DFT results

## α-Ti (P63/mmc), at 10 GPa
DFT-PBE results
remark: without LO-TO splitting
highest optical phonon frequency at Γ: 232 cm⁻¹

## B2 RuAl (Pm-3m), at 2.5 GPa
DFT-r2SCAN results
remark: without LO-TO splitting
highest optical phonon frequency at Γ: 330 cm⁻¹

## sodium azide (R-3m), +2% uniaxial strain along [0001]
DFT-PBEsol results
remark: doubtful; without LO-TO splitting
highest optical phonon frequency at Γ: 2181 cm⁻¹

## AlB2-type vanadium diboride (P6/mmm)
DFT-PBE results
remark: without LO-TO splitting
highest optical phonon frequency at Γ: 915 cm⁻¹

## VZr2CN2 (P3m1)
PET-OMAD-S (machine-learned potential) results
remark: without LO-TO splitting
highest optical phonon frequency at Γ: 630 cm⁻¹

## HfNbGe2 (P4/mmm)
DFT-PBEsol results
remark: without LO-TO splitting
highest optical phonon frequency at Γ: 256 cm⁻¹

## ScY2AlN4 (Cmmm), on the lattice of ScIn2AlN4
DFT (LDA) results
remark: without LO-TO splitting
highest optical phonon frequency at Γ: 782 cm⁻¹

## rock salt zirconium monocarbide, at 6 GPa
DFT-PBE results
remark: without LO-TO splitting
highest optical phonon frequency at Γ: 441 cm⁻¹
experiment: ZrC (Fm-3m) at ambient pressure: zone-centre TO phonon 13 THz (zone-centre optical mode, TO and LO not distinguished)